Computed values

DFT-LDA gives the (001) surface of ScTiPd2Sn2 [P-4m2] a surface energy σ of 1.6 J m⁻².
RPBE gives the (110) surface of half-Heusler ScAuSn [F-43m] (slab: large) an E_ad of H using RPBE of -0.28 eV, a CO adsorption energy using the revised PBE functional of Hammer, Hansen and Nørskov of -0.77 eV and a RPBE adsorption energy difference ΔE_H − ΔE_CO of 0.49 eV.
DFT (r2SCAN) gives SrGeO3 [Pm-3m] an optical dielectric constant calculated with r2SCAN of 4.28.
hybrid DFT (HSE06) predicts that orthorhombic KNaGa2O4 (potassium sodium gallium oxide) [P2221] has a formation energy from the elements of -1.9 eV atom⁻¹.
DFT (r2SCAN) gives the (001) surface of Ag7Hg(AsO4)(SO4)Te2 [P21] a surface energy σ of 0.3 J m⁻².
DFT (r2SCAN) predicts that orthorhombic Mn2FeRh4Sb (manganese iron rhodium antimonide) [Pmmn] has a maximum local magnetic moment of 4.06 Bohr magnetons, a spontaneous magnetization of 1.39 T, a magnitude of the spin polarization at the Fermi level of 6 % and a lowest energy among non-FM spin configurations, referenced to FM of 18 meV per magnetic atom.
DFT (r2SCAN) gives trigonal Nd6U12Pt23 intermetallic [P-3] a calculated density of 15.18 g cm⁻³, a decomposition energy (negative if stable) of 35 meV atom⁻¹ and a DOS at E_F of 1.17 per eV per atom.
DFT (r2SCAN) gives tetragonal BaRuRhGe2 (barium ruthenium rhodium germanide) [I-4m2] a calculated density of 7.64 g cm⁻³, a decomposition energy (negative if stable) of -7 meV atom⁻¹, a crystal binding energy relative to isolated atoms of 4.99 eV atom⁻¹ and a DOS at E_F of 0.37 per eV per atom.
DFT (r2SCAN) gives SrTi2Al20 [Fd-3m] a magnetization M of 0.0 Bohr magnetons per atom.
DFT (r2SCAN) predicts that monoclinic Sn2Pd2Ir2Hf4SbAs [Pm] has an atomic volume of 19 Å^3/atom.
r2SCAN+rVV10 predicts that rhombohedral Ca2PbSnTe4 (calcium lead tin telluride) [R-3m] has a bulk modulus B_0 of 43 GPa.
r2SCAN+rVV10 predicts that a (010) slab of orthorhombic Sm3Ru2In intermetallic [Cmcm] has a surface energy σ of 1.2 J m⁻².